* HfZrCu2Sn4 (space group P4mm), Y on the Zr site (Y_Zr), 1/4 substitution: r2SCAN+SOC (remark: doubtful: it includes the strain energy of another functional's geometry) ΔE_sub -0.52 eV
* W3Mo (space group C2/m), Ta substituting for Mo, 1 in 8: DFT-PBEsol ΔE_sub -0.48 eV
* WGe2 (tungsten digermanide) (space group I4/mmm), Ru on the W site (Ru_W), 1/9 substitution: MACE-MPA-0 (machine-learned potential) ΔE_sub -0.20 eV
* RuAsO4 (space group I41md), N on the O site (N_O) (next to 2 As and 1 Ru), 1/16 substitution: DFT-PBEsol ΔE_sub 2.49 eV
* Ga8P5As3 (space group P3m1), Al on the Ga site (Al_Ga) (site 2 of 8), 1/24 substitution: PET-OMat-S+D3(BJ) (machine-learned potential) ΔE_sub -0.35 eV
* Rh3Zn (space group R-3m), In substituting for Zn (site 2 of 2), 1 in 9: DFT (LDA) (remark: doubtful: it includes the strain energy of another functional's geometry) ΔE_sub 0.38 eV
* SrMg2I6, Br on the I site (Br_I) (next to 2 Mg and 1 Sr) in a sheet, 1/18 substitution: DFT-HSE06 ΔE_sub -0.54 eV
* CoCu7 (space group P2/m), Fe on the Cu site (Fe_Cu) (site 4 of 5), 1/28 substitution: vdW-DF-cx (remark: doubtful: it includes the strain energy of another functional's geometry) ΔE_sub 0.18 eV
* Mn2Au3Al (space group P4mm), Ag on the Au site (Ag_Au) (next to 4 Al, 1 Au and 5 Mn), 1/12 substitution: DFT-HSE06 (remark: doubtful: it includes the strain energy of another functional's geometry) ΔE_sub 0.77 eV
* Rh3Ga5 (space group P-1), Ge on the Ga site (Ge_Ga) (site 3 of 5), 1/20 substitution: DFT-HSE06 ΔE_sub 0.50 eV
* Hf3ZrO (space group R-3m), Ti on the Zr site (Ti_Zr), 1/7 substitution: DFT-PBEsol ΔE_sub 0.18 eV
* MgZrCo4 (space group F-43m), Sn substituting for Mg, 1 in 4: r2SCAN+rVV10 (remark: doubtful: it includes the strain energy of another functional's geometry) ΔE_sub -0.27 eV